Calculated properties

| Crystal | Symmetry | Functional | Result |
|---|---|---|---|
| Li$_{2}$Mn$_{3}$Te$_{4}$ | I$\bar{4}$2m | HSE06 | largest site-resolved magnetic moment 4.51 Bohr magnetons; μ$_{0M}$ 0.22 T; E(lowest non-FM order) − E(FM) -146 meV per magnetic atom |
| Sc$_{3}$B$_{3}$C$_{7}$ | Pm | PBE | net magnetic moment μ 0.00 μ_B/atom |
| Rh$_{2}$PbBi$_{3}$ | Pm | r²SCAN | net magnetic moment μ 0.00 μ_B/atom |
| LuCu$_{2}$BS$_{4}$ | I$\bar{4}$2m | HSEsol | net magnetic moment μ 0.00 μ_B/atom |
| CsInSn$_{2}$Br$_{6}$ | Pmn2$_{1}$ | HSE06 | calculated band gap E$_{g}$ 2.55 eV |
| Tl$_{2}$SnSe$_{2}$ | P$\bar{3}$m1 | r2SCAN+rVV10 | net magnetic moment μ 0.00 μ_B/atom |
| orthorhombic perovskite NaCoF$_{3}$ | - | r2SCAN+U | E$_{form}$ -2.63 eV per atom |
| Mo$_{2}$IrB$_{6}$ | Cmcm | PBE | density 8.83 g/cc; decomposition energy (negative if stable) -14 meV atom⁻¹; crystal binding energy relative to isolated atoms 6.74 eV per atom; electronic density of states at the Fermi level N(E$_{F}$) 0.22 per eV per atom |
| CuBeInS$_{3}$ | P6$_{1}$ | r²SCAN | density 4.22 g/cc; decomposition energy (negative if stable) 38 meV atom⁻¹; crystal binding energy relative to isolated atoms 3.96 eV per atom |
| TiVCu$_{2}$Sn$_{2}$ | P6$_{3}$/mmc | r²SCAN | density 7.79 g/cc; crystal binding energy relative to isolated atoms 4.06 eV per atom; electronic density of states at the Fermi level N(E$_{F}$) 0.213 per eV per atom |
| NaBrF$_{2}$ | C2/m | HSE06 | calculated band gap E$_{g}$ 3.57 eV |
| Th$_{2}$Cu$_{2}$ZnGe | Pmn2$_{1}$ | r²SCAN | density 9.75 g/cc; crystal binding energy relative to isolated atoms 4.59 eV per atom; electronic density of states at the Fermi level N(E$_{F}$) 0.522 per eV per atom |